* ZnLiNaO2 in No. 156: HSE lattice parameter a 3.283 Å, c-axis length 5.822 Å, crystallographic density Dx 3.891 g/cc, nearest-neighbor distance averaged over all atoms 2.048 Å, minimum first-shell coordination distance d_min of O 1.914 Å, maximum first-shell bond length around oxygen 2.015 Å
* Fe9Co2Pd in P4/mmm: GGA-PBEsol magnetic moment per atom 2.23 Bohr magnetons per atom